crystal  space group  case  experimental value  functional  remark  result
TlLaO3  Pnma  -  -  r²SCAN  -  net spin moment 0.0 μB/atom
LaInSeS2  Pnma  -  -  r2SCAN+rVV10  -  net spin moment 0.0 μB/atom
AgMgGe22O46  P2/m  -  -  r2SCANh  the magnetic order is undecided  net spin moment 0.0 μB/atom
BaPtO3  Pnma  -  -  HSE06  -  theoretical direct band gap 3.76 eV
Sc3RuCl4  I4/m  (110) surface  -  r2SCAN+rVV10  -  surface formation energy 0.2 J/m²
GeS  Pnma  -  GeS (alpha-SnS type, Pnma): bulk modulus = 40.7 GPa  r2SCAN+D4  -  bulk modulus 34 GPa
CuNbO3  C2/m  (110)-oriented surface  -  r2SCAN+U+rVV10  -  surface formation energy 0.8 J/m²
Hf3Pb2B4  P-6m2  -  -  r²SCAN  -  density 11.89 g/cm3; cohesive energy Ec 6.18 eV atom⁻¹; D(EF) 0.387 per eV per atom
Pd5Si2  C2/c  -  -  r²SCAN  -  formation energy per atom -0.6 eV atom⁻¹
PbLu2S4  Pnma  -  -  HSE06  -  theoretical band-gap energy 2.9 eV
Nb5N8  Cmm2  (001)-oriented surface  -  r²SCAN  -  surface formation energy 1.2 J/m²
CdS  P4_2/mnm  -  -  r2SCAN+rVV10, with faces that a learned potential relaxed and DFT didn't  -  5 nm particle formation energy from slabs optimized with a machine learning potential rather than DFT -0.636 eV atom⁻¹